InGaZnO4 (space group P2/m), W on In's site next to interstitial O, Ga and Zn ordered in rows, charge +1, on the In site with 6 O at 2.17 to 2.23 Å
functional: r²SCAN
QTAIM charge of a single Zn atom 3.1 Å away from the defect centre: 1.35 e
QTAIM charge of a single O atom 3.3 Å away from the defect centre: -1.29 e
avg. Bader charge (4 O sites, 3.6 Å from defect center): -1.30 e
QTAIM charge of a single Ga atom 3.9 Å away from the defect centre: 1.94 e
QTAIM charge of a single O atom 5.4 Å away from the defect centre: -1.30 e

ZnO, copper–vacancy complex (Cu_Zn–V_O), charge -1, atom: Zn with 4 O at 1.95 to 1.99 Å, 3.2 Å from the defect
functional: r²SCAN
ground-state Bader charge of Zn: 1.26 e
Bader charge difference Δq of Zn (defective minus pristine crystal): -0.01 e